compound & space group & functional & net spin moment [μ_B/atom] & measured \\
\hline
manganese tungsten oxide (MnWO4) & No. 186 & GGA-PBE & 0.00 & - \\
Ca$_{2}$Fe$_{2}$O$_{5}$ & Pmc2$_{1}$ & r2SCAN+U+rVV10 & 0.00 & - \\
Sr$_{2}$SeI$_{2}$ & P-3m1 & GGA-PBE & 0.00 & - \\
Co2FeAl & I4/mmm & r²SCAN & 1.25 & Co2FeAl (Heusler, Fm-3m): saturation moment per atom = 1.3 μB \\
β-HfNI & - & r2SCAN+D4 & 0.00 & - \\
cadmium thiogallate (CdGa$_{2}$S$_{4}$) & - & r2SCANh & 0.00 & - \\
Lu3Os8B6 & Fmmm & r²SCAN & 0.00 & - \\
CsAuO2 & Immm & r²SCAN & 0.00 & - \\